Simulation summary

* RbAlPBr (space group Cc): vdW-DF-C09 (remark: doubtful) electron band mass 0.29 m₀
* AgCuS (space group Pnma), +1% uniaxial strain along [010]: DFT-PBE (remark: doubtful) electron band mass 1.00 m₀